According to r2SCAN, Zr2Mo3Al intermetallic (P63/mmc) has a G-modulus of 63 GPa and a modulus of elasticity in tension of 168 GPa.
According to r2SCAN, ScWC2 (scandium tungsten carbide) (P63/mmc) has a G-modulus of 66 GPa and a modulus of elasticity in tension of 183 GPa.
At the r2SCAN level, ScMgRuSb (scandium magnesium ruthenium antimonide) (F-43m) shows a G-modulus of 25 GPa and a modulus of elasticity in tension of 70 GPa.
At the r²SCAN+rVV10 level, rutile MgF2 shows a G-modulus of 55 GPa and a modulus of elasticity in tension of 141 GPa. Experimentally, it has a shear modulus of 54.31 GPa (rutile, single crystal, 298 K, Hill average from single-crystal constants, ultrasonic pulse) and a Young's modulus of 142 GPa (293 K).
According to r2SCAN, ScRu4Si3 (scandium ruthenium silicide) (R-3m) has a G-modulus of 113 GPa and a modulus of elasticity in tension of 294 GPa.
According to r²SCAN+U, La3Co2NbO9 (lanthanum cobalt niobium oxide) (P21/c) has a G-modulus of 62 GPa and a modulus of elasticity in tension of 163 GPa.
According to r2SCAN, CaPtRh2O6 (calcium platinum rhodium oxide) (Cmmm) has a G-modulus of 77 GPa and a modulus of elasticity in tension of 207 GPa.
At the r2SCAN level, ScCoAlSi (scandium cobalt aluminum silicide) (Cmc21) shows a G-modulus of 85 GPa and a modulus of elasticity in tension of 209 GPa.
According to r²SCAN+U, K5CuO2(O2) (Cc) has a G-modulus of 9 GPa and a modulus of elasticity in tension of 24 GPa.
At the r2SCAN level, Ni3As (I-4) shows a G-modulus of 44 GPa and a modulus of elasticity in tension of 123 GPa.
According to r2SCAN, LuBO3 (C2/c) has a G-modulus of 57 GPa and a modulus of elasticity in tension of 149 GPa.
According to r2SCAN, Li2MgZnTi12N16 (P4/mmm) has a G-modulus of 203 GPa and a modulus of elasticity in tension of 487 GPa.
At the r2SCAN level, Ba2IrO3 (barium iridium oxide) (Immm) shows a G-modulus of 52 GPa and a modulus of elasticity in tension of 134 GPa.
According to r²SCAN+rVV10, Zr3C2Te (P63/mmc) has a G-modulus of 114 GPa and a modulus of elasticity in tension of 279 GPa.
At the r2SCAN level, Ge24Se5 (Imm2) shows a G-modulus of 21 GPa and a modulus of elasticity in tension of 54 GPa.
At the r2SCAN level, TiV4MoSi2 (titanium vanadium molybdenum silicide) (P-4m2) shows a G-modulus of 85 GPa and a modulus of elasticity in tension of 225 GPa.